DFT results

compound	system	method	remark	Hirshfeld moment of Au [μB]	net spin moment [μB]
single Au atom on unsupported pristine single-layer graphene at 6% equibiaxial tensile strain	at the energy maximum along the penetration reaction coordinate	r²SCAN+rVV10	the spin state depends on the k-mesh	0.00	0
one Au atom on a free-standing pristine HfS₂ monolayer with the octahedral 1T structure	at the energy maximum along the penetration reaction coordinate	r²SCAN+rVV10	the spin state depends on the k-mesh	0.01	1